r2SCAN + a Boltzmann size-effect model run on CaF2-type platinum dialuminide, single-crystalline, specularity parameter p = 0, average over crystal orientations (remark: not checked against measurements; its bulk resistivity comes from a calculation that missed its lab check) finished: 295 K resistivity of a 5 nm-thick film = 14.5 μΩ-cm, 295 K resistivity of a 10 nm-thick film = 10.8 μΩ-cm, 295 K resistivity of a 20 nm-thick film = 8.72 μΩ-cm, 295 K resistivity of a 50 nm-thick film = 7.48 μΩ-cm
r2SCAN + a Boltzmann size-effect model run on β′-ZnAg in Pm-3m, (001) single crystal, transport along [100], fully diffuse surface scattering (p = 0) (remark: not checked against measurements; its bulk resistivity comes from a calculation that missed its lab check) finished: 295 K resistivity of a 5 nm-thick film = 13.3 μΩ-cm, 295 K resistivity of a 10 nm-thick film = 9.43 μΩ-cm, 295 K resistivity of a 20 nm-thick film = 7.36 μΩ-cm
r2SCAN + a Boltzmann size-effect model run on cuprostibite (dicopper antimonide), (001) single crystal, transport along [100], fully diffuse surface scattering (p = 0) (remark: not checked against measurements; its bulk resistivity comes from a calculation that missed its lab check) finished: 295 K resistivity of a 5 nm-thick film = 16.5 μΩ-cm, 295 K resistivity of a 10 nm-thick film = 12.9 μΩ-cm, 295 K resistivity of a 20 nm-thick film = 10.8 μΩ-cm
r2SCAN + a Boltzmann size-effect model run on rock-salt yttrium monosulfide in Fm-3m, (001) single crystal, transport along [110], fully diffuse surface scattering (p = 0) (remark: not checked against measurements; its bulk resistivity comes from a calculation that missed its lab check) finished: 295 K resistivity of a 5 nm-thick film = 30.6 μΩ-cm, 295 K resistivity of a 10 nm-thick film = 27.0 μΩ-cm, 295 K resistivity of a 20 nm-thick film = 25.2 μΩ-cm
r2SCAN + spin-orbit coupling + a Boltzmann size-effect model run on tetragonal Al₃Os₂ in I4/mmm, single-crystalline, specularity parameter p = 0, average over crystal orientations (remark: not checked against measurements; its bulk resistivity comes from a calculation that missed its lab check) finished: 295 K resistivity of a 5 nm-thick film = 57.3 μΩ-cm, 295 K resistivity of a 10 nm-thick film = 44.4 μΩ-cm, 295 K resistivity of a 20 nm-thick film = 37.7 μΩ-cm, 295 K resistivity of a 50 nm-thick film = 33.9 μΩ-cm
PBEsol + a Boltzmann size-effect model run on Mo in Im-3m, averaged over orientations, single crystal with fully diffuse surfaces finished: 295 K resistivity of a 5 nm-thick film = 10.9 μΩ-cm, 295 K resistivity of a 10 nm-thick film = 8.13 μΩ-cm, 295 K resistivity of a 20 nm-thick film = 6.64 μΩ-cm, 295 K resistivity of a 50 nm-thick film = 5.73 μΩ-cm
r2SCAN + a Boltzmann size-effect model run on V3PN in Cmcm, (001) top surface, current along [100], single crystal with fully diffuse surfaces (remark: not checked against measurements; its bulk resistivity comes from a calculation that missed its lab check; the mean free path is too short for Boltzmann transport to be reliable) finished: 295 K resistivity of a 5 nm-thick film = 66.3 μΩ-cm, 295 K resistivity of a 10 nm-thick film = 61.8 μΩ-cm, 295 K resistivity of a 20 nm-thick film = 59.6 μΩ-cm
r2SCAN + spin-orbit coupling + a Boltzmann size-effect model run on cubic Ag₃Pt in Pm-3m, single-crystalline, specularity parameter p = 0, average over crystal orientations (remark: not checked against measurements; its bulk resistivity comes from a calculation that missed its lab check) finished: 295 K resistivity of a 5 nm-thick film = 12.4 μΩ-cm, 295 K resistivity of a 10 nm-thick film = 8.07 μΩ-cm, 295 K resistivity of a 20 nm-thick film = 5.64 μΩ-cm, 295 K resistivity of a 50 nm-thick film = 4.01 μΩ-cm
r2SCAN + a Boltzmann size-effect model run on orthorhombic palladium monosilicide, single-crystalline, specularity parameter p = 0, average over crystal orientations (remark: not checked against measurements; its bulk resistivity comes from a calculation that missed its lab check) finished: 295 K resistivity of a 5 nm-thick film = 29.0 μΩ-cm, 295 K resistivity of a 10 nm-thick film = 22.2 μΩ-cm, 295 K resistivity of a 20 nm-thick film = 18.5 μΩ-cm, 295 K resistivity of a 50 nm-thick film = 16.5 μΩ-cm
r2SCAN + a Boltzmann size-effect model run on CrB-type scandium monosilicide in Cmcm, (111) single crystal, transport along [1-10], fully diffuse surface scattering (p = 0) (remark: not checked against measurements; its bulk resistivity comes from a calculation that missed its lab check) finished: 295 K resistivity of a 5 nm-thick film = 74.5 μΩ-cm, 295 K resistivity of a 10 nm-thick film = 53.3 μΩ-cm, 295 K resistivity of a 20 nm-thick film = 42.4 μΩ-cm
r2SCAN + a Boltzmann size-effect model run on Hf2Si in I4/mcm, (110) top surface, current in that plane and perpendicular to [001], single crystal with fully diffuse surfaces (remark: not checked against measurements; its bulk resistivity comes from a calculation that missed its lab check) finished: 295 K resistivity of a 5 nm-thick film = 60.5 μΩ-cm, 295 K resistivity of a 10 nm-thick film = 48.0 μΩ-cm, 295 K resistivity of a 20 nm-thick film = 41.0 μΩ-cm
r2SCAN + a Boltzmann size-effect model run on Mg2Rh in I4/mmm, (101) top surface, current in that plane and perpendicular to [010], single crystal with fully diffuse surfaces (remark: not checked against measurements; its bulk resistivity comes from a calculation that missed its lab check) finished: 295 K resistivity of a 5 nm-thick film = 12.1 μΩ-cm, 295 K resistivity of a 10 nm-thick film = 8.97 μΩ-cm, 295 K resistivity of a 20 nm-thick film = 7.08 μΩ-cm